* gas-phase reaction PH2(NHMe) → PH2 + NHMe: CCSD(T)//PBE0-D3(BJ) (remark: not checked against measurements) bond-breaking enthalpy at 298 K 297.7 kJ mol⁻¹
* gas-phase reaction Ir(iPr-amd)(cod) → Ir(cod) + iPr-amd, cod: 1,5-cyclooctadiene, iPr-amd: N,N'-diisopropylacetamidinato: ωB97M(2)//PBE0-D3(BJ) (remark: not checked against measurements) bond-breaking enthalpy at 298 K 496.8 kJ mol⁻¹
* gas-phase reaction AsMe3 → AsMe2 + Me: CCSD(T)//PBE0-D3(BJ) bond-breaking enthalpy at 298 K 271.3 kJ mol⁻¹
* gas-phase reaction SiF3(OH) → SiF2(OH) + F: ωB97M(2)//PBE0-D3(BJ) bond-breaking enthalpy at 298 K 677.7 kJ mol⁻¹
* the gas-phase reaction Zn(NCO)2 → Zn(NCO) + NCO: CCSD(T)//PBE0-D3(BJ) (remark: not checked against measurements) bond-breaking enthalpy at 298 K 439.4 kJ mol⁻¹
* gas-phase reaction TeMeCl → TeMe + Cl: PBE0-D3(BJ) (remark: spin-orbit coupling is treated only roughly) bond-breaking enthalpy at 298 K 260.9 kJ mol⁻¹, reaction entropy ΔS_r (298 K, 1 bar) 113 J/(mol K)
* the gas-phase reaction GaCl2(NEtMe) → GaCl(NEtMe) + Cl: PBE0-D3(BJ) (remark: not checked against measurements) bond-breaking enthalpy at 298 K 416.2 kJ mol⁻¹, reaction entropy ΔS_r (298 K, 1 bar) 131 J/(mol K)
* gas-phase reaction Fe(C4H6)(CO)3 → Fe(CO)3 + butadiene, C4H6: butadiene: ωB97M-V//PBE0-D3(BJ) (remark: not checked against measurements; unsure, as CCSD(T) disagrees) bond-breaking enthalpy at 298 K 230.8 kJ mol⁻¹, Δ_rG (298 K, 1 bar) 164 kJ mol⁻¹, Δ_rG (500 K, 1 bar) 119 kJ mol⁻¹, Δ_rG (700 K, 1 bar) 74 kJ mol⁻¹
* the gas-phase reaction Zn(allyl)Me → ZnMe + allyl: r2SCAN-D4//PBE0-D3(BJ) (remark: not checked against measurements) bond-breaking enthalpy at 298 K 214.3 kJ mol⁻¹
* gas-phase reaction Sr(OH)2 → Sr(OH) + OH: ωB97M(2)//PBE0-D3(BJ) (remark: not checked against measurements) bond-breaking enthalpy at 298 K 428.7 kJ mol⁻¹
* the gas-phase reaction SiF3I → SiF2I + F: ωB97M(2)//PBE0-D3(BJ) bond-breaking enthalpy at 298 K 651.5 kJ mol⁻¹
* gas-phase reaction AsMe2(SMe) → AsMe2 + SMe: CCSD(T)//PBE0-D3(BJ) (remark: not checked against measurements) bond-breaking enthalpy at 298 K 252.3 kJ mol⁻¹
* gas-phase reaction WF3 → WF2 + F: ωB97M-V//PBE0-D3(BJ) (remark: spin-orbit coupling is treated only roughly; a ground state's spin is unsure) bond-breaking enthalpy at 298 K 514.7 kJ mol⁻¹, Δ_rG (298 K, 1 bar) 482 kJ mol⁻¹, Δ_rG (500 K, 1 bar) 460 kJ mol⁻¹, Δ_rG (700 K, 1 bar) 439 kJ mol⁻¹
* gas-phase reaction ZnCl(NH2) → Zn(NH2) + Cl: CCSD(T)//PBE0-D3(BJ) bond-breaking enthalpy at 298 K 451.4 kJ mol⁻¹
* the gas-phase reaction CoCl2(py) → CoCl2 + pyridine, py: pyridine: CCSD(T)//PBE0-D3(BJ) (remark: the program warned about an electronic state) bond-breaking enthalpy at 298 K 131.0 kJ mol⁻¹
* the gas-phase reaction HfEt2 → HfEt + Et: ωB97M(2)//PBE0-D3(BJ) (remark: not checked against measurements) bond-breaking enthalpy at 298 K 283.4 kJ mol⁻¹
* gas-phase reaction P(iPr)Cl2 → PCl2 + iPr: r2SCAN-D4//PBE0-D3(BJ) bond-breaking enthalpy at 298 K 245.0 kJ mol⁻¹
* the gas-phase reaction Ti(tBu)(NMe2)3 → Ti(NMe2)3 + tBu: ωB97M(2)//PBE0-D3(BJ) bond-breaking enthalpy at 298 K 237.0 kJ mol⁻¹
* gas-phase reaction WF2(OH)4 → WF2(OH)3 + OH: r2SCAN-D4//PBE0-D3(BJ) (remark: not checked against measurements) bond-breaking enthalpy at 298 K 375.5 kJ mol⁻¹
* gas-phase reaction P(iBu)Cl2 → PCl2 + iBu: CCSD(T)//PBE0-D3(BJ) bond-breaking enthalpy at 298 K 288.9 kJ mol⁻¹
* gas-phase reaction Cu(nacnac)2 → Cu(nacnac) + nacnac, nacnac: N,N'-dimethyl-2,4-pentanediiminato: ωB97M(2)//PBE0-D3(BJ) (remark: not checked against measurements) bond-breaking enthalpy at 298 K 233.9 kJ mol⁻¹
* gas-phase reaction Ta(NEt)(OMe)3 → Ta(NEt)(OMe)2 + OMe: ωB97M-V//PBE0-D3(BJ) (remark: not checked against measurements) bond-breaking enthalpy at 298 K 462.9 kJ mol⁻¹, Δ_rG (298 K, 1 bar) 409 kJ mol⁻¹, Δ_rG (500 K, 1 bar) 370 kJ mol⁻¹, Δ_rG (700 K, 1 bar) 332 kJ mol⁻¹
* gas-phase reaction SnHI3 → SnI3 + H: ωB97M(2)//PBE0-D3(BJ) bond-breaking enthalpy at 298 K 270.7 kJ mol⁻¹
* gas-phase reaction GeH3(nPr) → GeH3 + nPr: ωB97M-V//PBE0-D3(BJ) bond-breaking enthalpy at 298 K 310.5 kJ mol⁻¹, Δ_rG (298 K, 1 bar) 258 kJ mol⁻¹, Δ_rG (500 K, 1 bar) 222 kJ mol⁻¹, Δ_rG (700 K, 1 bar) 186 kJ mol⁻¹